DFT results

We ran r²SCAN+rVV10 on MgRuCoGe (F-43m) and found that its electronic DOS in a window of about ±0.2 eV centered on the Fermi energy is 0.384 states/eV per atom and its Fermi velocity averaged over the Fermi surface is 5.975 10⁵ m/s.